First-principles data

At the DFT (PBE) level, B1 ClLi (-1% (001) biaxial strain) shows a conduction-band effective mass of 0.46 m_0.

According to DFT-LDA, a two-dimensional crystal of Br2Cd has a conduction-band effective mass of 0.34 m_0.